{"formula": "Ag1 Au1 K2 Se2", "sg": "C2/m", "xc": "r²SCAN+D3(BJ)", "atomic volume [A^3/atom]": 28.1}